r2SCAN+rVV10 gives monoclinic AcSnSe₃ (space group P2₁/c) an Eb (hydrogenic acceptor) of 44.2 meV, a hydrogenic acceptor radius of 10.2 Å, a shallow-donor binding energy in the hydrogenic effective-mass approximation of 54.2 meV, an aB* of a hydrogen-like donor of 8.2 Å and an effective static dielectric constant seen by a point charge of 16.5.